Compound	Case	Method	Remark	IR intensity per cell with the field normal to the surface [km/mol]
(101)-oriented alpha-cristobalite SiO2 with 4.9 Q3 Si-OH surface sites per nm²	band of the bend of OH bonded to Si (mixed with the Si-O stretch of OH bonded to Si; motion of the slab's own bonds; the 2nd highest in wavenumber of 3 such; one mode per cell) at the reacting site after the step Ta-O-H* + HfCl4 → Ta-O-HfCl3* + HCl (earlier: TaCl5 binds at O-H and loses Cl as HCl, then H2O replaces the grafted group's Cl with OH, releasing HCl (four times)), 1.6 nm² cell	rev-vdW-DF2	not checked against measurements; the product may have lower forms	1.0